{"formula": "triclinic Mg2InWO6", "sg": "P1", "xc": "r²SCAN+U", "rms vibrational amplitude of magnesium along a single axis at T = 298 K [Å]": 0.073, "rms vibrational amplitude of indium along a single axis at T = 298 K [Å]": 0.063, "rms vibrational amplitude of tungsten along a single axis at T = 298 K [Å]": 0.054, "rms vibrational amplitude of oxygen along a single axis at T = 298 K [Å]": 0.074}
{"formula": "rhombohedral Mg2TaVO6", "sg": "R3", "xc": "r²SCAN + SOC", "magnetic anisotropy energy (MAE) [meV per magnetic atom]": 0.029}
{"formula": "I-42d ZnSnAs2(100) on F-43m GaSb(100), fit 2", "xc": "HSE", "remark": "not checked against measurements", "conduction band offset (ZnSnAs2 relative to GaSb) [eV]": -0.40}
{"formula": "tetragonal ScIrIn5", "sg": "P4/mmm", "xc": "r²SCAN", "Ir quadrupolar coupling magnitude [MHz]": 116, "max. NQR freq. (Ir) [MHz]": 58.0}
{"formula": "rhombohedral NpNCl", "sg": "R-3m", "xc": "r²SCAN+rVV10", "net magnetization [μB per atom]": 1.00}
{"formula": "rhombohedral Bi2GeTe4(0001) on top of orthorhombic SrV2O6(100)", "xc": "r²SCAN+rVV10 with HSE06 band edges", "remark": "this method missed its lab check", "conduction band offset (Bi2GeTe4 relative to SrV2O6) [eV]": -0.52}
{"formula": "tetragonal Ta4FeSi", "sg": "P4/mcc", "xc": "r²SCAN + SOC", "orbital moment μ_L of Ta for spins parallel to the a axis [Bohr magnetons]": 0.011}
{"formula": "monoclinic Fe3CoP4", "sg": "Pm", "xc": "r²SCAN + SOC", "m_orb(Co) for M ∥ [−0.28 0 1] [Bohr magnetons]": 0.008}
{"formula": "Zr2VFe3", "sg": "P63/mmc", "xc": "r²SCAN + SOC", "Zr orbital moment for magnetization along the c axis [Bohr magnetons]": -0.007, "V orbital moment for magnetization along the c axis [Bohr magnetons]": -0.038, "Fe orbital moment for magnetization along the c axis [Bohr magnetons]": 0.046, "orbital moment μ_L of Zr for spins parallel to the a axis [Bohr magnetons]": -0.012, "orbital moment μ_L of Fe for spins parallel to the a axis [Bohr magnetons]": 0.045}
{"formula": "Ca2Co2P2N", "sg": "C2/m", "xc": "r²SCAN + SOC", "m_orb(Co) for M ∥ [0.54 0 1] [Bohr magnetons]": 0.022, "m_orb(Co) for M ∥ [−0.95 0 1] [Bohr magnetons]": 0.021}
{"formula": "Ba2WO3F4", "sg": "Cc", "case": "interstitial O, in the growth that favours it most", "xc": "r²SCAN with HSE06 band edges", "formation energy at the VBM for charge state +2 [eV]": -0.56, "formation energy at the VBM for charge state +1 [eV]": 0.65}
{"formula": "Rb5LiO2Te", "sg": "P4/mmm", "case": "Li on Rb's site, site 4i at 0 0.5 0.26, in the growth that favours it most", "xc": "r²SCAN+rVV10 with HSE06 band edges", "formation energy at the VBM for charge state 0 [eV]": 1.05}
{"formula": "rhombohedral La12RhIr6", "sg": "R-3", "case": "193Ir nuclear gamma resonance (NGR) spectrum", "xc": "r²SCAN", "quadrupolar splitting for Ir [mm/s]": -3.77, "V_zz(Ir) [×10²¹ V/m²]": -23.4, "Ir quadrupolar asymmetry parameter η_Q": 0.52}
{"formula": "orthorhombic La4SbAs2", "sg": "Cmcm", "xc": "r²SCAN+rVV10", "maximum ρλ over the transport axes [×10⁻¹⁶ Ω m²]": 82.7}
{"formula": "rhombohedral Ba3Sc4O9", "sg": "R-3m", "case": "K substituting for Ba (KBa), 6c position, (x, y, z) = (0, 0, 0.42), growth chemical potentials minimizing the defect's E_form", "xc": "r²SCAN with HSE06 band edges", "formation energy at the VBM for charge state 0 [eV]": 1.28}
{"formula": "tetragonal ordered FeSe0.5S0.5", "sg": "P4mm", "xc": "r²SCAN+rVV10 shifted to the HSE06 gap", "calculated offset of the absorption onset above the band gap [eV]": 0.11, "direct absorption onset at α = 10 μm⁻¹ [eV]": 2.82, "coefficient of direct absorption for 589 nm light [per μm]": 2.5, "theoretical maximum power conversion efficiency of a 0.5 μm thick solar cell from direct absorption [%]": 19.4}
{"formula": "tetragonal SrAuZn2In", "sg": "I4mm", "case": "197Au nuclear gamma resonance (NGR) spectrum", "xc": "r²SCAN", "quadrupolar splitting for Au [mm/s]": 0.00, "V_zz(Au) [×10²¹ V/m²]": 0.035, "Au quadrupolar asymmetry parameter η_Q": 0.00}
{"formula": "triclinic AgIn6Sn", "sg": "P-1", "xc": "r²SCAN", "formation energy relative to the convex hull [meV/atom]": 70}
{"formula": "MoRh4Ir", "sg": "Cmmm", "xc": "r²SCAN", "V_zz(Ir) [×10²¹ V/m²]": -5.22, "Ir quadrupolar asymmetry parameter η_Q": 0.57}
{"formula": "AgHgInBr4", "sg": "C2/m", "xc": "r²SCAN+rVV10", "Ag quadrupolar asymmetry parameter η_Q": 0.57, "V_zz(Hg) [×10²¹ V/m²]": -11.7, "Hg quadrupolar asymmetry parameter η_Q": 0.46, "Hg quadrupolar coupling magnitude [MHz]": 109, "max. NQR freq. (Hg) [MHz]": 56.5}
{"formula": "hexagonal LaVGe3", "sg": "P6_3/mmc", "xc": "r²SCAN", "Θ_CW [K]": -418}
{"formula": "hexagonal Sc3FeAl3Ge2", "sg": "P-62m", "xc": "r²SCAN", "remark": "The state that began with all its spins parallel has lost its moments, and lies 52 meV per spin above this order in r2SCAN, which is far less than parallel spins do in the model. So its spins don't follow the model, and none of these values can be relied on", "mean spins by Hirshfeld partitioning (Fe) [μB]": 1.49}
{"formula": "rhombohedral LaAlO3", "case": "F–vacancy defect pair (FO–VAl)", "xc": "r²SCAN", "remark": "a level of F_O–v_Al may be missing", "metastable (1-/2-) double acceptor level above the valence band [eV]": 0.27}
{"formula": "tetragonal Y2CrPt9", "sg": "P4/mmm", "xc": "r²SCAN + SOC", "Cr orbital moment for magnetization along the c axis [Bohr magnetons]": 0.087, "m_orb(Cr) for M ∥ b [Bohr magnetons]": 0.082}